At the HSE06 level, As(Cu) in NiAs-type SnCu (space group No. 194) (sublattice concentration 1/16) shows an energy of substitution of 0.77 eV.
At the SG4 level, Hg(Cd) in YbCdGe (space group No. 157) (sublattice concentration 1/9) (remark: doubtful: it includes the strain energy of another functional's geometry) shows an energy of substitution of -0.05 eV.
According to LDA, Sb(Bi) in Ba₄PBiO (space group No. 107) (sublattice concentration 1/5) (remark: doubtful: it includes the strain energy of another functional's geometry) has an energy of substitution of -0.23 eV.
According to vdW-DF-cx, Ca(Sr) in SrPdSb (space group No. 109) (sublattice concentration 1/10) (remark: doubtful: it includes the strain energy of another functional's geometry) has an energy of substitution of 0.31 eV.
At the r²SCAN+SOC level, Ca(Sn) in zeta′-Au₅Sn (sublattice concentration 1/4) (remark: doubtful) shows an energy of substitution of -2.08 eV.
At the BEEF-vdW level, Ag(Al) in 3R-copper(I) aluminate (sublattice concentration 1/16) (remark: doubtful: it includes the strain energy of another functional's geometry) shows an energy of substitution of 8.70 eV.
According to PBEsol, Cl substituting for Se (3-fold site) in Cs2BaCd2Se4 (space group C2/m) (1 in 12) has an energy of substitution of 0.21 eV.
According to rVV10, Ga(Sn) (site 1 of 3) in CaNb₆Sn₆ (space group No. 191) (sublattice concentration 1/12) (remark: doubtful: it includes the strain energy of another functional's geometry) has an energy of substitution of 0.27 eV.